BaO3 (Aea2, No. 41) / r²SCAN+D3(BJ) / lowest optical phonon frequency at Γ (imaginary shown as negative): 38.60 cm^-1 / mean electronic dielectric constant ε∞: 3.001 / isotropically averaged refractive index n(λ → ∞): 1.732